Computed values

Crystal  Space group  Case  Method  Remark  Result  expt.
hexagonal V2InN  P6_3/mmc  constrained to the Ti2InN lattice  PBEsol+DMFT  -  largest long-lived d-shell local moment in the paramagnetic state 0.439 μ_B; maximum instantaneous local moment of a d shell 1.916 μ_B; m*/m_band 1.486  -
M'-LuTaO4  P2/c  -2.4% biaxial strain in the (100) plane  AM05  -  calculated smallest direct gap 4.236 eV  -
monoclinic ZnCd3SSe2Te  Cm  -  PBEsol  -  formation energy -0.54 eV per atom  -
monoclinic K2PbHfTe4  P2/m  under an applied pressure of 2 GPa  DD-PBE0  -  calculated energy band gap 0.73 eV  -
orthorhombic CoMo3  Immm  uniaxially strained by +0.5% along [001]  HSE06  -  net magnetization 0.60 μ_B/atom  -
MgAlIn2  I-4m2  +3% biaxial strain in the (001) plane, other dimensions held  HSE06  -  calculated energy band gap 0.00 eV  -
AgCuIn2Se3S  P1  -  HSE06  -  hole eff. mass (directional harmonic avg.) 0.302 m₀; ΔE_mix vs. I-4 AgCuIn2Se4 and I-4 AgCuIn2S4 2.250 meV per atom  -
monoclinic Y3Zr3SbAs5  Cm  -  PBEsol  -  speed of sound (longitudinal, polycrystalline) 5.183 km s⁻¹; transverse acoustic velocity v_T in polycrystalline form 2.928 km s⁻¹; elastic-constant Debye temperature T_D 344.8 K  -
rhombohedral BaCaAuGa  R3m  -  r2SCAN+SOC  doubtful  Fermi-surface average of v_F 3.581 10⁵ m/s  -
Zr3TiN2  Amm2  -  TPSS  doubtful: it includes the strain energy of another functional's geometry  formation energy -1.31 eV per atom  -
monoclinic Sn3Si3Ge2  Cm  -  r2SCAN  -  volume 26.1 A^3/atom  -
tetragonal V3B2  P4/mbm  -  MS1  -  formation energy -0.73 eV per atom  formation enthalpy -303.76 kJ/mol, or -0.62965 eV/atom (298 K)
rhombohedral Ta2Nb3Mn  R-3m  -  SOGGA  -  N(E) within ~0.2 eV of E_F 0.542 states/eV per atom  -
Co2Ni4Pt3  C2/m  -  PBEsol+SOC  -  calculated energy band gap 0.00 eV  -
Mo2GaC MAX phase  P6_3/mmc  +1% (0001) biaxial strain  r2SCAN  -  N(E) within ~0.2 eV of E_F 0.545 states/eV per atom; ΔE vs. the undeformed cell 1.622 meV per atom; half-trace of the in-plane stress tensor (compression negative) 2.039 GPa  -
trigonal InB3N2As2  P3m1  -  PBEsol  -  N(E) within ~0.2 eV of E_F 0.073 states/eV per atom  -
cubic Rb2PbZnF6  Fm-3m  -  LDA  -  hole eff. mass (directional harmonic avg.) 0.839 m₀  -
rhombohedral Cd4Zn3S6Se  R3m  -1% (0001) biaxial strain  Stillinger-Weber (force field)  -  lowest Γ-point phonon frequency excluding acoustic modes (imaginary reported as negative) 34.81 cm⁻¹  -
Ta3Ni  P4/mmm  -  PBEsol  -  volume 15.9 A^3/atom  -
tetragonal Na2Mg2AsSb  P4mm  -  HSE06  -  calculated energy band gap 1.38 eV  -
hexagonal BaO  P6_3/m  -  PBEsol  -  B_0 38 GPa  BaO (6-coordinated, Fm-3m): bulk modulus 66.2 GPa
orthorhombic Ti3TaSi2  Cmmm  -  MS1  doubtful: it includes the strain energy of another functional's geometry  formation energy -0.45 eV per atom  -
orthorhombic Zr2TiGeO8  Pmmm  -  PBEsol  doubtful: the cell and its end members may not have kept one structure  ΔE_mix vs. Pmmm Zr3GeO8 and Pmmm Ti3GeO8 44.59 meV per atom  -
Bi4As2Se3O  Cm  -  r2SCAN  without LO-TO splitting  ω_max(Γ) 517 cm⁻¹  -